{"formula": "β-silicon nitride", "case": "Si–H complex (Si_N–H_i), charge +1, spin 1/2, on the N site with 3 Si at a mean 1.74 Å, about Cs symmetry, nucleus: N with 3 Si at 1.72 to 1.75 Å, 2.9 Å from the atom with the most spin, mean of 2 alike", "xc": "DD-PBE0 on HSE06 geometries", "remark": "this charge is never the stable one", "isotropic ¹⁴N hfcc [MHz]": 7.03, "¹⁴N dipolar HFCC A_dip (A∥ = A_iso + 2A_dip) [MHz]": 1.34, "e²Qq/h (¹⁴N) [MHz]": -2.48, "atomic spin population (Voronoi partitioning) [electrons]": 0.025}
{"formula": "hexagonal gallium(III) nitride", "case": "substitutional Fe on the Ga site, charge 0, spin 5/2, about C3v symmetry, nucleus: N with 3 Ga at 1.95 Å and 1 Fe at 1.97 Å, 1.97 Å from the atom with the most spin", "xc": "HSE", "isotropic ¹⁴N hfcc [MHz]": 5.04, "¹⁴N dipolar HFCC A_dip (A∥ = A_iso + 2A_dip) [MHz]": 0.95, "e²Qq/h (¹⁴N) [MHz]": -0.75, "EFG asymmetry parameter η": 0.00, "atomic spin population (Voronoi partitioning) [electrons]": 0.162, "Ns↑ − Ns↓ in the atom's PAW sphere [electrons]": 0.010}